formula & space group & system & method & remark & result \\
\hline
Zr$_5$TiC$_6$ & P$\bar{1}$ & - & GGA-PBEsol & doubtful: it relaxed to a cell whose proportions differ from the given one's by over 8% & N(E) within ~0.4 eV of E$_F$ 0.160 states/eV per atom \\
Hf$_4$ZnN$_2$S & P$\bar{6}$m2 & - & r2SCAN+rVV10 & - & N(E) within ~0.4 eV of E$_F$ 0.283 states/eV per atom \\
FePtPdNi(11$\bar{2}$0) surface & R3m & 6.7 Å film & GGA-PBEsol & - & N(E) within ~0.2 eV of E$_F$ 1.254 states/eV per atom; electron spin polarization in an energy window around E$_F$ -60.10 %; largest local magnetic moment (spin contribution) 3.114 μ_B \\
Cs$_2$SnBr$_4$I$_2$(100) surface & I4/mmm & 7.9 Å film & GGA-PBEsol & - & surface energy per unit area 0.08 J/m^2 \\
In$_8$Se$_7$S & P3m1 & neutral fluorine interstitial defect, 48-atom cell & GAM & doubtful: the moment doesn't fit the electron count, so bands are partly filled on this k-mesh & net spin magnetic moment per cell 0.556 μ_B; largest local magnetic moment (spin contribution) 0.035 μ_B \\
α-cristobalite germania & P4$_1$2$_1$2 & germanium-site phosphorus, 1 in 8 & r²SCAN & doubtful & substitution energy E$_{sub}$ 0.19 eV \\
SrMg$_4$Ge$_3$ & P4/mmm & strontium-site potassium, 1 in 4 & optB88-vdW & - & N(E) within ~0.4 eV of E$_F$ 0.164 states/eV per atom \\
NbIr$_2$(001) surface & I4$_1$/amd & 12.0 Å film & LDA & - & N(E) within ~0.2 eV of E$_F$ 0.745 states/eV per atom \\
TaNbGe$_4$(100) surface & C2/m & 8.5 Å film & r²SCAN & - & E$_{vac}$ − E$_F$ 4.26 eV \\
La4Sc4Ge4CN & Cmmm & - & PET-OMAD-S (machine-learned potential) & - & v$_t$ (polycrystal) 2.670 km s⁻¹; Debye characteristic temperature from elastic data 315.1 K \\
Ti$_3$Ru$_2$Pt & P4/mmm & - & HSE06 & - & computed band gap 0.00 eV \\
Al$_4$Te$_4$BrClI$_2$ & P1 & - & HSE06+D3 & - & computed band gap 2.69 eV \\
TiIr2Ga & P4/mmm & neutral Ga-on-Ti antisite, 32-atom cell & LDA & - & N(E) within ~0.4 eV of E$_F$ 0.423 states/eV per atom \\
YAg$_2$In(110) surface & Fm$\bar{3}$m & 7.3 Å film & r2SCAN+rVV10 & - & surface energy per unit area 1.31 J/m^2 \\
Ti$_4$CuNi & P4/mmm & - & GGA-PBEsol & - & N(E) within ~0.4 eV of E$_F$ 0.775 states/eV per atom; Hill-averaged shear modulus G$_H$ 62.36 GPa; Hill-averaged Young's modulus 163.6 GPa; elastic constant C$_{11}$ 235.0 GPa; elastic constant C$_{12}$ 82.06 GPa; elastic constant C$_{13}$ 123.8 GPa \\
Hf$_4$C$_3$(10$\bar{1}$1) surface & R$\bar{3}$m & 8.5 Å film & r²SCAN & - & N(E) within ~0.2 eV of E$_F$ 0.633 states/eV per atom \\